Computed values

At the GAM level, tungsten incorporated on the molybdenum sublattice in monoclinic Mo2S7Sn2Te in #8 (1 out of 6) shows a DOS within ~0.4 eV of EF of 0.418 states/eV per atom. According to r2SCAN+D3(BJ), a neutral tin self-interstitial in trigonal S6SnZr2 in #164 (36-site supercell) has a maximum host-atom displacement Δr_max of 0.508 Å. According to r2SCAN meta-GGA, monoclinic AlLa2O6Sc in #14 has a unit-cell edge length a of 5.555 Å, a length of lattice vector b of 5.548 Å and a lattice parameter c of 9.593 Å. At the MS-PBEl level, the trigonal Ga2Si2Sr (11-20) surface in #164 (8.4 Å thin film) shows an ionisation energy of 3.17 eV.